First-principles data

- ZnO, Ag_Zn-Si_Zn, charge +1, atom: Ag with 4 O at 2.21 to 2.44 Å, part of the defect: r²SCAN ΔSCF (remark: such values missed their lab check, which had only other elements) ΔEB(Ag 3d) relative to Ag_Zn (q = -1) 1.00 eV, Ag 3d BE shift due to initial-state effects, relative to the Ag-on-Zn defect at q = -1 1.01 eV, core-hole screening contribution to the Ag 3d binding-energy shift with respect to substitutional Ag_Zn with charge -1 -0.01 eV
- α-Al2O3 (space group R-3c), interstitial Ag, charge +1, atom: Ag with 6 O at 2.17 to 2.18 Å and 2 Al at 2.25 to 2.26 Å, part of the defect: r²SCAN ΔSCF (remark: such values missed their lab check, which had only other elements; metastable, as the same atoms form a lower defect) ΔEB(Ag 3d) relative to Ag_Al (q = -2) 2.91 eV, Ag 3d BE shift due to initial-state effects, relative to the Ag-on-Al defect at q = -2 2.98 eV, core-hole screening contribution to the Ag 3d binding-energy shift with respect to substitutional Ag_Al with charge -2 -0.07 eV